First-principles data

orthorhombic CaHf4O12SnZn2 (space group Immm, No. 71) | DFT-PBE (remark: doubtful: it includes the strain energy of another functional's geometry) | alloy formation enthalpy from the Im-3 parent compounds SnZn3Hf4O12 and SnCa3Hf4O12: 9.649 meV per atom
SnCa2ZnHf4O12 (space group Immm) | DFT-PBE (remark: doubtful: it includes the strain energy of another functional's geometry) | alloy formation enthalpy from the Im-3 parent compounds SnZn3Hf4O12 and SnCa3Hf4O12: -0.828 meV per atom